First-principles data

cubic Br1 Nb1 S1 (space group F-43m) by r2SCAN+rVV10 => volume 22.5 Å³/atom